According to WC, dinickel germanide (Ni2Ge) (Pnma, no. 62) has a volume of 11.6 Å³ per atom.